{"formula": "SrCu2GeS4", "sg": "I222", "xc": "r²SCAN, averaged at 300 K", "mean hole mass [mₑ]": 0.56}